crystal; case; theory; remark; result
a-MoO3 with 4.1 OH/nm² (Mo native oxide model); "reaction [C2H3O2]* + HfCl4 → Cl* + [C2H3O2]HfCl3* at a full inhibitor layer of acetic acid (bound by AcOH + OH* → C2H3O2* + H2O; 4.1 per nm²), 1.46 nm² cell, gas at 10 Pa"; transition-state theory on rev-vdW-DF2//r2SCAN+rVV10; "not checked against measurements; a lower path may exist; a structure isn't fully relaxed; a surface atom is drawn up, over an unknown barrier; from a constrained structure, not a true saddle; in the adsorbed product the ligand only bridges to the surface; one patch of a glass that a learned potential made; other bonds change too; the reference layer relaxed to a lower form; with estimated vibrations"; log10 of the back-reaction rate constant in s⁻¹ at 250 °C 5.9
regular Si-O bond near the interface of SiO2 on the polar faces of 4H-SiC; 0.1 Å into the amorphous SiO2 from interface 1, the Si face, (0001), of 4H-SiC against SiO2, total charge 0, reaction: Si-O + H2O → Si-OH + H-O; RPBE + transition-state theory with a kT/h prefactor; "one path at one site in one model; the bonds that change differ from those named; more than one step, with one saddle converged; not checked against measurements"; "log10(kf/s⁻¹) with zero-point energy correction at 125 °C -48.7; log10(kf/s⁻¹) with zero-point energy correction at 400 °C -23.3"
BH3 adsorbed on Si(100)-(2×1), with one OH and one H on each dimer, and every OH on the same side of the row; coverage 0.85 per nm², intact; r2SCAN+rVV10; -; "adsorbate charge state from Bader charge analysis (net charge, electron gain negative) -0.02 e; adsorption-induced change in vacuum level, ΔE_vac 0.54 eV"
β-Ga2O3; Mg substituting for Ga, on the Ga site with 6 O neighbours at a mean 2.00 Å, net spin 2 μB at charge +1 and 1 μB at charge 0, in a metastable form at charge 0; DD-r2SCAN; -; "mass-weighted displacement ΔQ between charge states +1 and 0 2.75 amu^½ Å; peak atomic displacement for the +1/0 charge-state pair 0.21 Å"